When the etch step (*Ge)(*GeH)(*Si)Si(OH) + HBr(g) → (*Ge)(*Si)SiBr(OH) + *GeH2 (HBr breaking the Si-Ge dimer bond) on slab of Si₀.₅Ge₀.₅(100) with OH and H bonded to the Si and Ge atoms of each dimer, respectively, on alternating sides of the row (Si site with initial bond lengths Si–O 1.66 Å, Si–Si 2.36 Å, Si–Ge 2.40 and 2.46 Å, cleavage of the 2.46 Å bond, 1.22 nm² surface cell) is calculated with r2SCAN+rVV10 (remark: one random arrangement of the alloy), the zero-point contribution to the adsorption energy of the reactant is 0.04 eV and the ZPE(product) − ZPE(separated reactants) is 0.07 eV. When the reaction Sn(NMe2)4 → Sn(NMe2)3* + NMe2* (dissociative adsorption) on bare TiO₂ anatase (101) (A_cell = 1.16 nm²) is calculated with r2SCAN+rVV10, the zero-point vibrational energy (ZPVE) correction to the adsorption energy prior to reaction is 0.02 eV and the ΔZPE_rxn (separated reactants → product) is 0.02 eV. When the etch step *W + *OH + HCl(g) → *W-Cl + H2O(g) (HCl turning OH into H2O; once the site has reacted with 1 HCl) on bare monoclinic WO3(001) (1.08 nm² cell) is calculated with r2SCAN+rVV10, the zero-point energy contribution to the adsorption energy prior to reaction is 0.06 eV and the ΔZPE of reaction (separated reactants → separated products) is 0.09 eV. When the etch step CH3F(g) → CH3 (on 1 Ti) + F (on 1 Ti) (CH3F breaking its C-F bond) on pristine TiC(100) surface (1.21 nm² slab cell) is calculated with r2SCAN+rVV10, the zero-point energy contribution to the adsorption energy prior to reaction is 0.04 eV and the ZPE(product) − ZPE(separated reactants) is -0.11 eV.